Computed values

Within PBEsol, a P dopant on an O site in Cu2O (space group P4_2/nnm, tetragonal) (under +0.8% of biaxial strain in the (001) plane, 1 in 8) is found to have a substitution energy of 2.4 eV.
Within PBE, a S dopant on a N site (site 4 of 4) in Ge3N8Si3 (space group Imm2, orthorhombic) (1 in 16) is found to have a substitution energy of 3.5 eV.
F substituting for O in CdO (space group Fm-3m) (1 in 16) was studied in SevenNet-l3i5 (machine-learned potential), where its substitution energy equals -1.0 eV.
Within r2SCAN+rVV10, a Sn dopant on a Bi site (next to 2 S and 4 Te) in Bi4SSb2Te8 (space group P-1, triclinic) (1 in 8) is found to have a substitution energy of 0.3 eV.